| Compound | System | Method | Remark | Result |
|---|---|---|---|---|
| amorphous InGaZnO₄ with 6.9×10¹⁴ OH/cm² | reaction Ru(tmm)(CO)3 → Ru(tmm)(CO)2* + CO (Ru(tmm)(CO)3 = tricarbonyl(trimethylenemethane)ruthenium), 1.16 nm² periodic slab model | r2SCAN+rVV10 | one patch of a glass that a learned potential made; the slab has a lower form | Ru-O distance at the transition state (a bond that the reaction forms) 2.67 Å; Ru-C distance at the transition state (a bond that the reaction breaks) 2.73 Å; lower bound on the transition state's imaginary frequency 165 cm-1 |
| 0.50 ML O/Mo(110) in the (2×1) phase (3-fold hollow sites) | reaction RuO4 → RuO3* + O*, 1.12 nm² periodic slab model | r2SCAN+rVV10 | other bonds change too | Ru-O distance at the transition state (a bond that the reaction breaks) 2.67 Å; lower bound on the transition state's imaginary frequency 48 cm-1; zero-point correction to the transition-state energy (relative to the separated reactants) -0.02 eV |
| dried a-SiO₂ with strained, exposed Si sites and 1.4 free OH/nm² | reaction Ru(tmm)(CO)3 → Ru(tmm)(CO)2* + CO (Ru(tmm)(CO)3 = tricarbonyl(trimethylenemethane)ruthenium), 1.45 nm² periodic slab model | r2SCAN+rVV10 | one patch of a glass that a learned potential made; the slab has a lower form | Ru-O distance at the transition state (a bond that the reaction forms) 2.68 Å; Ru-C distance at the transition state (a bond that the reaction breaks) 2.83 Å; lower bound on the transition state's imaginary frequency 84 cm-1 |
| wurtzite CoO(0001) with 5.7 bridging OH per nm² (a model of cobalt's native oxide) | reaction Ru(tmm)(CO)3 → Ru(tmm)(CO)2* + CO (Ru(tmm)(CO)3 = tricarbonyl(trimethylenemethane)ruthenium), 1.40 nm² cell | r2SCAN+rVV10 | - | Ru-O distance at the transition state (a bond that the reaction forms) 2.84 Å; Ru-C distance at the transition state (a bond that the reaction breaks) 2.81 Å; lower bound on the transition state's imaginary frequency 75 cm-1 |
| amorphous TiO₂ with 4.1×10¹⁴ OH/cm² | reaction Ru(chd)(CO)3 → Ru(chd)(CO)2* + CO (Ru(chd)(CO)3 = tricarbonyl(1,3-cyclohexadiene)ruthenium), 1.46 nm² periodic slab model | r2SCAN+rVV10 | one patch of a glass that a learned potential made | Ru-O distance at the transition state (a bond that the reaction forms) 2.65 Å; Ru-C distance at the transition state (a bond that the reaction breaks) 2.81 Å; lower bound on the transition state's imaginary frequency 111 cm-1 |